formula & symmetry & theory & lowest zone-centre optic mode frequency (negative when imaginary) [cm^-1] \\
\hline
Sc₃Cu₂Li & #123 & PET-OMAD-S (machine-learned potential) & 85.13 \\
Sc₂CoVO₆ & #146 & MACE-MPA-0 (machine-learned potential) & -68.56 \\
Mg₃CdSnO₆ & #160 & PET-OMat-S (machine-learned potential) & 41.47 \\
V₄CdO₁₀ & #38 & PET-OMat-S (machine-learned potential) & 66.35 \\